transition state of the gas-phase protolysis Ta((CH3)3CN)(N(CH3)2)3 + N2H4 → Ta((CH3)3CN)(N(CH3)2)2(NH2NH) + HN(CH3)2, S = 0 pathway by ωB97X-D3(BJ) → H···N separation in the nascent bond 1.40 Å, Mayer bond order of the incipient H···N bond 0.35
the gas-phase addition MoOCl3 + N2H4 → Mo(NH2NH)(OH)Cl3 by ωB97X-D3(BJ) → r_H–N (broken bond, product geometry) 3.98 Å, H-N Mayer BO (cleaved bond, product) 0.00, interatomic distance R(Mo-N) of the newly created bond in the product 2.02 Å, Mayer bond order (MBO) of the newly formed Mo–N bond in the product 1.56, interatomic distance R(H-O) of the newly created bond in the product 0.97 Å, Mayer bond order (MBO) of the newly formed H–O bond in the product 0.92
reactant complex of the gas-phase protolysis Hf(N(CH3)2)3Cp + HCOOH → Hf(N(CH3)2)2(HCOO)Cp + HN(CH3)2, spin multiplicity 1 by ωB97X-D3(BJ) → distance between the H and N atoms that become bonded in the reaction 1.54 Å, hydrogen-nitrogen bond order from Mayer analysis for the bond that the reaction forms 0.22
gas-phase reaction Mo(CO)5 + SiH3NHSiH3 → MoH(N(SiH3)2)(CO)5, second reactant: a molecular model of an imide bridge; surface modeled: silicon nitride by ωB97X-D3(BJ) (remark: the path may end in a higher isomer of the product) → r_H–N (broken bond, product geometry) 3.76 Å, H-N Mayer BO (cleaved bond, product) 0.02, Mayer bond order (MBO) of the newly formed Mo–H bond in the product 0.68
gas-phase reaction Mo(N(CH3)2)4 + cyclo[NHSiH2NHSiH2] → Mo(cyclo[NSiH2NHSiH2])(N(CH3)2)3 + HN(CH3)2, second reactant: a molecular model of a silazane ring of two Si; surface modeled: silicon nitride by ωB97X-D3(BJ) (remark: a structure keeps a stray imaginary mode) → separation between the H and N atoms of the second reactant's reacting bond 1.00 Å, H-N Mayer BO (reacting bond, reactant 2) 0.96
product complex of the gas-phase protolysis W((CH3)3CN)2(N(CH3)2)2 + HCOOH → W((CH3)3CN)2(N(CH3)2)(HCOO) + HN(CH3)2, spin multiplicity 1 by ωB97X-D3(BJ) → distance between the H and N atoms that become bonded in the reaction 1.02 Å, hydrogen-nitrogen bond order from Mayer analysis for the bond that the reaction forms 0.94
transition state of the gas-phase protolysis SiH(N(CH3)2)3 + CH3SH → SiH(N(CH3)2)2(SCH3) + HN(CH3)2, S = 0 pathway by ωB97X-D3(BJ) → H···N separation in the nascent bond 1.10 Å, Mayer bond order of the incipient H···N bond 0.67
the reactant complex of the gas-phase silylation Sc(N(CH3)2)3 + SiH4 → Sc(N(CH3)2)2(SiH3) + HN(CH3)2, singlet by ωB97X-D3(BJ) → distance between the H and N atoms that become bonded in the reaction 2.67 Å, hydrogen-nitrogen bond order from Mayer analysis for the bond that the reaction forms 0.00